{"formula": "Cu2Sn", "sg": "P4/nmm", "case": "Ga substituting for Sn, 1 in 8", "xc": "DFT (LDA)", "remark": "doubtful: it includes the strain energy of another functional's geometry", "ΔE_sub [eV]": 0.03}
{"formula": "Nb2CSb", "sg": "R-3m", "xc": "hybrid DFT (HSE06)", "electronic DOS in a window of about ±0.4 eV centered on the Fermi energy [states/eV per atom]": 0.524}